crystal & case & functional & remark & in-plane optical dielectric constant (perpendicular to c) & out-of-plane optical dielectric constant (parallel to c) \\
\hline
wurtzite AlN:Sc with 25% cation substitution and Sc columns running along the c axis & Al36Sc12N48 cell at its equilibrium lattice parameters & r²SCAN & the same calculation in r2SCAN+rVV10 missed its lab check & 4.79 & 4.97 \\
wurtzite Al0.67Sc0.33N with Si on 18.8% of the cation sites and compensating vacancies on 6.25% of the cation sites & stress-free, one quasi-random Al20Sc16Si9N48 cell & HSE & the same calculation in r2SCAN+rVV10 missed its lab check & 4.79 & 4.94 \\
wurtzite Al0.75Sc0.25N doped with 8.33% La on the cation sites & (0001) film, +2% epitaxial strain, one Al32Sc12La4N48 SQS supercell & r2SCAN+rVV10 & this method missed its lab check & 5.31 & 5.46 \\
wurtzite AlN with Zn on 8.33% of the cation sites and Ge on 8.33% of the cation sites & stress-free, one quasi-random Al40Zn4Ge4N48 cell & GGA-PBEsol & the same calculation in r2SCAN+rVV10 missed its lab check & 4.81 & 5.08 \\
wurtzite AlN with Mg on 8.33% of the cation sites and Ge on 8.33% of the cation sites & stress-free, one quasi-random Al40Mg4Ge4N48 cell & r²SCAN & the same calculation in r2SCAN+rVV10 missed its lab check & 4.30 & 4.50 \\
wurtzite AlN doped with 25% Dy on the cation sites & fully relaxed Al36Dy12N48 supercell, one special quasi-random structure & DFT-LDA & the same calculation in r2SCAN+rVV10 missed its lab check & 5.44 & 5.54 \\
wurtzite GaN doped with 8.33% In on the cation sites & (0001) film, -3% epitaxial strain, one Ga44In4N48 SQS supercell & GGA-PBEsol & the same calculation in r2SCAN+rVV10 missed its lab check & 5.81 & 6.27 \\
wurtzite GaN doped with 33.3% Lu on the cation sites & (0001) film, +3% epitaxial strain, one Ga32Lu16N48 SQS supercell & r2SCAN+rVV10 & this method missed its lab check & 5.98 & 6.08 \\
calcium- and niobium-codoped wurtzite GaN, with 16.7% and 8.33% of cation sites occupied, respectively & fully relaxed Ga36Ca8Nb4N48 supercell, one special quasi-random structure & r2SCAN+rVV10 & this method missed its lab check & 5.92 & 6.01 \\
wurtzite AlN with Y on 8.33% of the cation sites & stress-free, one quasi-random Al44Y4N48 cell & DFT-LDA & the same calculation in r2SCAN+rVV10 missed its lab check & 4.76 & 4.95 \\
wurtzite GaN doped with 25% Yb on the cation sites & fully relaxed Ga36Yb12N48 supercell, one special quasi-random structure & GGA-PBEsol & the same calculation in r2SCAN+rVV10 missed its lab check & 6.25 & 6.41 \\
wurtzite AlN with La on 16.7% of the cation sites, with the dopants confined to every second basal plane & stress-free, Al40La8N48 cell & DFT-LDA & the same calculation in r2SCAN+rVV10 missed its lab check & 5.73 & 5.54 \\
beryllium- and silicon-codoped wurtzite AlN, with 16.7% and 16.7% of cation sites occupied, respectively & fully relaxed Al32Be8Si8N48 supercell, one special quasi-random structure & r2SCAN+rVV10 & this method missed its lab check & 4.27 & 4.46 \\
wurtzite GaN doped with 33.3% Sc on the cation sites & (0001) film, -3% epitaxial strain, one Ga32Sc16N48 SQS supercell & r2SCAN+rVV10 & this method missed its lab check & 5.68 & 5.90 \\
wurtzite AlN with Mg on 8.33% of the cation sites and Hf on 8.33% of the cation sites & (0001) film at -3% biaxial strain, one quasi-random Al40Mg4Hf4N48 cell & DFT-LDA & the same calculation in r2SCAN+rVV10 missed its lab check & 4.79 & 5.10 \\
wurtzite Al0.83Sc0.17N doped with 2.08% La on the cation sites & fully relaxed Al39Sc8LaN48 supercell, one special quasi-random structure & r2SCAN+rVV10 & this method missed its lab check & 4.74 & 4.90 \\
wurtzite Al0.67Sc0.33N doped with 16.7% Y on the cation sites & (0001) film, 0% epitaxial strain, one Al24Sc16Y8N48 SQS supercell & DFT-LDA & the same calculation in r2SCAN+rVV10 missed its lab check & 5.91 & 6.17 \\
wurtzite Al0.75Sc0.25N with La on 16.7% of the cation sites & (0001) film at -1% biaxial strain, one quasi-random Al28Sc12La8N48 cell & DFT-LDA & the same calculation in r2SCAN+rVV10 missed its lab check & 6.25 & 6.37 \\
wurtzite AlN with Sc on 41.7% of the cation sites, with the dopants filling adjacent basal planes in turn & stress-free, Al28Sc20N48 cell & GGA-PBEsol & the same calculation in r2SCAN+rVV10 missed its lab check & 5.68 & 5.74 \\
wurtzite AlN doped with 8.33% Gd on the cation sites & (0001) film, +1% epitaxial strain, one Al44Gd4N48 SQS supercell & r2SCAN+rVV10 & this method missed its lab check & 4.55 & 4.69 \\
wurtzite Al0.67Sc0.33N doped with 12.5% In on the cation sites & fully relaxed Al26Sc16In6N48 supercell, one special quasi-random structure & r²SCAN & the same calculation in r2SCAN+rVV10 missed its lab check & 5.21 & 5.47 \\
strontium- and hafnium-codoped wurtzite GaN, with 4.17% and 4.17% of cation sites occupied, respectively & fully relaxed Ga44Sr2Hf2N48 supercell, one special quasi-random structure & DFT-LDA & the same calculation in r2SCAN+rVV10 missed its lab check & 5.89 & 6.09 \\
zinc- and vanadium-codoped wurtzite AlN, with 33.3% and 16.7% of cation sites occupied, respectively & fully relaxed Al24Zn16V8N48 supercell, one special quasi-random structure & HSE & the same calculation in r2SCAN+rVV10 missed its lab check & 5.76 & 6.09 \\
beryllium- and titanium-codoped wurtzite GaN, with 4.17% and 4.17% of cation sites occupied, respectively & fully relaxed Ga44Be2Ti2N48 supercell, one special quasi-random structure & DFT-LDA & the same calculation in r2SCAN+rVV10 missed its lab check & 5.79 & 6.00 \\
ZnO (wurtzite), Mg content 25% of all cation sites, Mg in alternate (0001) layers only & Zn36Mg12O48 cell at its equilibrium lattice parameters & DFT-LDA & the same calculation in r2SCAN+rVV10 missed its lab check & 4.24 & 4.27 \\
indium- and yttrium-codoped wurtzite AlN, with 16.7% and 16.7% of cation sites occupied, respectively & fully relaxed Al32In8Y8N48 supercell, one special quasi-random structure & DFT-LDA & the same calculation in r2SCAN+rVV10 missed its lab check & 5.49 & 5.66 \\
hexagonal wurtzite Al0.75Sc0.25N having Zn on 6.25% of its cation sites and compensating vacancies on 2.08% of its N sites & fully relaxed Al33Sc12Zn3N47 supercell, one special quasi-random structure & r²SCAN & the same calculation in r2SCAN+rVV10 missed its lab check & 4.89 & 5.13 \\
wurtzite AlN with Ca on 8.33% of the cation sites and Zr on 8.33% of the cation sites & (0001) film at +3% biaxial strain, one quasi-random Al40Ca4Zr4N48 cell & DFT-LDA & the same calculation in r2SCAN+rVV10 missed its lab check & 5.10 & 5.37 \\
wurtzite Al0.67Sc0.33N doped with 8.33% Y on the cation sites & (0001) film, -2% epitaxial strain, one Al28Sc16Y4N48 SQS supercell & DFT-LDA & the same calculation in r2SCAN+rVV10 missed its lab check & 5.65 & 5.83 \\
wurtzite ZnO doped with 25% Ca on the cation sites & fully relaxed Zn36Ca12O48 supercell, one special quasi-random structure & r²SCAN & the same calculation in r2SCAN+rVV10 missed its lab check & 3.90 & 3.92 \\
wurtzite Al0.75Sc0.25N doped with 8.33% Ga on the cation sites & fully relaxed Al32Sc12Ga4N48 supercell, one special quasi-random structure & HSE & the same calculation in r2SCAN+rVV10 missed its lab check & 4.67 & 4.87 \\
wurtzite ZnO doped with 25% Ca on the cation sites & (0001) film, -3% epitaxial strain, one Zn36Ca12O48 SQS supercell & DFT-LDA & the same calculation in r2SCAN+rVV10 missed its lab check & 4.29 & 4.42 \\